HSE run on Cs2PbTe3 (C2/m) finished: calculated band gap = 0.26 eV
r²SCAN run on HfNi₃P₂ (C2/m) finished: energy of formation = -0.85 eV per atom
HSE run on Y₆IrO₁₂ (R3̄) finished: calculated band gap = 2.20 eV
r²SCAN run on Ti₃Ir₃Al₂ (P4/mmm) (remark: the magnetic order is undecided) finished: largest atomic moment = 0.57 μB, magnetisation = 0.05 T, size of the spin polarisation at Fermi level = 5 %, lead of parallel spins over the best other order = -3 meV per magnetic atom
r2SCAN+rVV10 run on BiVSb₁₄Te₂₄ (Cm) finished: volume = 32.5 Å³ per atom
HSE run on In₆IrO₁₂ (R3̄) finished: calculated band gap = 1.88 eV
HSEsol run on Ba₃NiO₄ (R3̄c) finished: calculated band gap = 3.54 eV
r²SCAN run on SrGa₄ (I4/mmm), hydrogen interstitial defect (Hᵢ) finished: binding energy of one added H atom = -0.68 eV, volume that one added H atom takes up = 7.2 Å³, change of the cell's net moment with one H atom added = 0.00 μB
r2SCAN+rVV10 run on Y₂Cu₂Ag (Cmmm), (061) facet finished: surface energy = 1.36 J/m²
r2SCAN+rVV10 run on bismuthinite (Bi2S3) (Pnma) finished: barrier to sliding = 7.10 meV/Å², barrier to sliding, at the harder gap if there are two = 7.10 meV/Å²
r²SCAN run on La₃₂ON₃₁ (Pm3̄m), no spin finished: energy of formation = -1.59 eV per atom
r²SCAN run on Sr₂BiV₃O₁₁ (P1̄) finished: net moment = 0.00 μB per atom
r²SCAN run on Sc₂Nb₃Si₃ (Cmcm), (001) facet finished: surface energy = 2.00 J/m²
r²SCAN run on cubic Laves phase CuBe₂ finished: shear modulus = 141 GPa, Young's modulus = 320 GPa
r²SCAN run on HfB (hafnium monoboride) (R3̄m) finished: density = 11.90 g/cm³, energy above competing phases = 28 meV/atom, cohesive energy = 7.05 eV/atom, states at Fermi level = 0.30 per eV per atom [expt.: HfB (phase not stated): density = 12.8 g/cm³ (specific gravity)]
HSE run on SrHf(BO₃)₂ (R3̄) finished: calculated band gap = 7.10 eV
r²SCAN run on Al8SbAs7 (F-43m), (331) surface (remark: may be polar) finished: surface energy = 1.03 J/m²
r²SCAN run on TmZnAlGe₂ (P3m1), (101̄1) facet, slab: large finished: adsorption energy of H by r2SCAN = -0.182 eV
r²SCAN run on CdZn4S5 (R3m) finished: density = 4.30 g/cm³, energy above competing phases = 21 meV/atom, cohesive energy = 3.08 eV/atom
r2SCAN+rVV10 run on Y₃InO₆ (Ia3̄) finished: density = 5.51 g/cm³, energy above competing phases = 31 meV/atom, cohesive energy = 6.66 eV/atom
r2SCAN+U run on Hf2TiO6 (C2/m) finished: energy of formation = -3.60 eV per atom
r²SCAN run on K₃SiS₃ (C2/m), neutral sulfur monovacancy (V(S)) finished: change of the net moment by a vacancy = 0.00 μB
r²SCAN run on Ca₂CdN₂ (I4/mmm) finished: calculated least direct gap = 1.08 eV
r2SCAN+rVV10 run on BaFeF₅ (P2₁2₁2₁) finished: shear modulus = 26 GPa, Young's modulus = 67 GPa